DFT results

Hg3ZnS2Se2 in Cmm2 | DFT-PBEsol | cell volume per atom 25.3 Å³/atom
SrCo2Ge2 in Fmmm | PET-OMat-S (machine-learned potential) | cell volume per atom 17.9 Å³/atom
Cr3MnSn2 in P4mm | PET-OMat-S (machine-learned potential) | cell volume per atom 14.5 Å³/atom
CaZn2Cu4 in I4/mmm | DFT (r2SCAN) | cell volume per atom 14.6 Å³/atom